Calculated properties

When a Br atom occupying a S lattice site in tetragonal Ag$_{2}$MgS$_{4}$Ti in I$\bar{4}$ (substitution level 1/16) is calculated with SevenNet-0 (machine-learned potential), the substitution energy is -0.43 eV.

When the (010) face of monoclinic CCoLa in P2$_{1}$/c (6.2 Å thick) is calculated with DFT (PBEsol), the surface energy is 1.57 J/m2.

When tetragonal Al$_{5}$GaSr in P4mm is calculated with DFT (PBEsol), the density of states within about 0.4 eV of the Fermi level is 0.316 states/eV per atom.

When trigonal Al$_{4}$In$_{2}$P$_{5}$Sb in P3m1 is calculated with sX-LDA, the theoretical widest gap near the Fermi level is 0.696 eV and the theoretical gap between filled and empty levels is 0.696 eV.

When tetragonal Ir$_{4}$Rh in I4/m is calculated with hybrid DFT (HSE06), the theoretical band gap is 0.00 eV.

We ran DFT (PBEsol) on a neutral Y-on-Sc antisite defect in cubic Pd$_{2}$ScY in Fm$\bar{3}$m (32-atom supercell) and found that its density of states within about 0.4 eV of the Fermi level is 0.694 states/eV per atom.

We ran hybrid DFT (HSE06) on an I atom occupying a Te lattice site (4-fold site) in triclinic Sc$_{3}$Te$_{4}$ in P$\bar{1}$ (substitution level 1/20) and found that its density of states within about 0.4 eV of the Fermi level is 0.373 states/eV per atom.

When the (100) face of monoclinic Ag$_{2}$W$_{5}$ in C2/m (9.2 Å thick) is calculated with r2SCAN+SOC, the work function is 4.39 eV.